First-principles data

formula & symmetry & theory & remark & result \\
\hline
Mn2NiPtSb2 & No. 160 & DFT-r2SCAN & - & spontaneous magnetization 0.86 T; Fermi-level spin polarization 44 % \\
CsCu3Zn2V2O10Cl & No. 5 & DFT-HSE06 & - & largest absolute integrated magnetization in any Cu atomic sphere 0.72 μ_B \\
CaPdAl3 & No. 62 & DFT-r2SCAN & - & bandwidth of hyperbolic dispersion 0.00 eV; average imaginary part of the interband relative permittivity (800–2500 nm) 44 \\
Ca2PtCu2 & Immm & DFT-r2SCAN & - & average volume per atom 19.8 A^3/atom \\
Mo2P & No. 11 & DFT-r2SCAN & - & formation energy per atom -0.46 eV per atom \\
Zr2Rh3Au & No. 164 & DFT-r2SCAN & - & compression modulus 194 GPa \\
BaMg2ZnIn & No. 107 & DFT-r2SCAN & - & bandwidth of hyperbolic dispersion 0.00 eV; average imaginary part of the interband relative permittivity (800–2500 nm) 28 \\
NdAuAs2 & No. 62 & DFT-r2SCAN & - & G-modulus 39.4 GPa; Young's modulus E 100 GPa; ν 0.27; ρ_calc 9.29 g/cm^3; bulk modulus B 69.2 GPa; universal anisotropy factor AU 0.43 \\
MgTi2Pt3 & P4/mmm & DFT-r2SCAN & - & electric field gradient Vzz at Mg -0.11 ×10²¹ V/m²; quadrupole asymmetry parameter for magnesium 0.00; magnitude of e²qQ/h at the Mg site 0.523 MHz; highest Mg NQR frequency 0.157 MHz; electric field gradient Vzz at Ti 0.23 ×10²¹ V/m²; quadrupole asymmetry parameter for titanium 0.00 \\
Mg11Mn2O13 & No. 71 & r²SCAN+U & - & formation energy per atom -2.87 eV per atom \\
YInSnCl6 & No. 149 & r²SCAN+rVV10 & - & computed Eg 3.51 eV \\
Ta3Cr & No. 123 & DFT-r2SCAN & - & compression modulus 201 GPa \\
VRh2Pt6 & C2/m & DFT-r2SCAN & - & average volume of vanadium atoms by Bader partitioning 8.9 Å3; average volume of rhodium atoms by Bader partitioning 13.9 Å3; average volume of platinum atoms by Bader partitioning 15.9 Å3 \\
ZnPdO3 & No. 148 & DFT-r2SCAN & - & dE_g/dP 7.8 meV/GPa; computed dE_g/d ln V -1.42 eV; computed logarithmic volume derivative of the minimum direct bandgap -1.59 eV; bulk modulus B 181 GPa \\
BaMoO3 & No. 20 & r²SCAN+U & - & conduction-band effective mass along b 8.5 m_0; c-axis electron effective mass 12 m_0 \\
La2TiO5 & Pnma & r²SCAN shifted to the HSE06 gap & - & optical absorption edge at 1 μm⁻¹ (direct transitions only) 5.30 eV; computed energy difference ΔE (absorption onset minus band gap) 0.17 eV; optical absorption edge at 10 μm⁻¹ (direct transitions only) 5.47 eV; direct optical absorption coefficient α at λ = 589 nm 0.00 per μm; photovoltaic efficiency limit of a 0.5 μm film from direct optical transitions 0.0 % \\
V4W3Ru & No. 47 & DFT-r2SCAN & - & absorptive part of the interband relative permittivity at 0.5 eV 63; absorptive part of the interband relative permittivity at 0.75 eV 44; absorptive part of the interband relative permittivity at 1 eV 44; absorptive part of the interband relative permittivity at 1.25 eV 42; absorptive part of the interband relative permittivity at 1.5 eV 36; absorptive part of the interband relative permittivity at 2 eV 31 \\
Mg4Rh2PdAg & No. 166 & DFT-r2SCAN & metallic, and in good metals electrons carry most of the heat & bulk/shear modulus ratio 2.09; vl 5.05 km/s; transverse wave speed cT 2.73 km/s; average sound velocity 3.05 km/s; Debye temperature θD 364 K; minimum lattice contribution to the thermal conductivity 0.94 W m⁻¹ K⁻¹ \\
Ca2Ga5Sn & No. 63 & DFT-r2SCAN & - & 5p-projected electron count per Sn site in the occupied bands 3.3; normalized first moment of the occupied Sn 5p projected density of states about EF -2.72 eV \\
Yb2In3Ga & P3m1 & DFT-r2SCAN & - & 5p-projected electron count per In site in the occupied bands 2.1; normalized first moment of the occupied In 5p projected density of states about EF -2.92 eV; 4s-projected electron count per Ga site in the occupied bands 1.0; normalized first moment of the occupied Ga 4s projected density of states about EF -6.73 eV; 4p-projected electron count per Ga site in the occupied bands 2.1; normalized first moment of the occupied Ga 4p projected density of states about EF -2.86 eV \\
Ba4In3Ge & Pmm2 & DFT-r2SCAN & - & 5p-projected electron count per Ba site in the occupied bands 6.0; normalized first moment of the occupied Ba 5p projected density of states about EF -14.20 eV; 5s-projected electron count per In site in the occupied bands 1.5; normalized first moment of the occupied In 5s projected density of states about EF -5.09 eV; 5p-projected electron count per In site in the occupied bands 2.7; normalized first moment of the occupied In 5p projected density of states about EF -1.42 eV \\
WFe4Ir & F-43m & DFT-r2SCAN & - & electric field gradient Vzz at W 0.00 ×10²¹ V/m²; electric field gradient Vzz at Fe -4.92 ×10²¹ V/m²; quadrupole asymmetry parameter for iron 0.00; electric field gradient Vzz at Ir 0.00 ×10²¹ V/m² \\
K2Be2AmF8 & R-3m & DFT-r2SCAN & - & spontaneous magnetization 0.47 T \\
NaFeF3 & No. 63 & r²SCAN+U & - & ⟨μ_spin(Fe)⟩ including induced moments 4 μ_B \\